Simulation summary

According to rev-vdW-DF2, SiCN2H5BrCl2 [Pmm2] has a hole mass (harmonic mean over directions) of 0.243 m_e.
At the PBEsol level, CSiO4 [I41md] shows a hole mass (harmonic mean over directions) of 2.107 m_e, a shear modulus (Hill average) of 68.73 GPa, a Young's modulus (Hill average) of 179.2 GPa, an elastic constant C11 of 274.5 GPa and an elastic constant C12 of 58.66 GPa.